compound & symmetry & system & functional & result \\
\hline
Lu$_2$NiCrO$_6$ & P2$_1$/c, #14 & - & r²SCAN+U & shear modulus 89 GPa; Young's modulus 232 GPa \\
TiCu$_4$As$_2$P$_2$ & R$\bar{3}$m, #166 & - & r²SCAN+rVV10 & density 6.07 g/cm³; energy above competing phases 39 meV/atom; cohesive energy 4.15 eV/atom; states at Fermi level 0.25 per eV per atom \\
LuTa$_7$O$_{19}$ & P$\bar{6}$c2, #188 & - & HSE & volume 12.2 Å³ per atom \\
CaMn$_4$Al$_8$ & I4/mmm, #139 & - & r²SCAN & largest atomic moment 3.09 μB; magnetisation 0.00 T; size of the spin polarisation at Fermi level 0.00 %; lead of parallel spins over the best other order -18 meV per magnetic atom \\
Na$_{15}$Zr$_8$ClO$_{24}$ & Cm, #8 & - & HSE & density 4.02 g/cm³; energy above competing phases 63 meV/atom \\
Bi2FeO5 & P1 & (100) surface & r²SCAN & surface energy 0.46 J/m² \\
CoCrZrO$_5$ & P$\bar{1}$, #2 & - & r²SCAN+U & density 5.57 g/cm³; energy above competing phases 86 meV/atom; states at Fermi level 0.09 per eV per atom \\
ZrNb$_5$C$_6$ & C2/m, #12 & - & r²SCAN & shear modulus 206 GPa; Young's modulus 502 GPa \\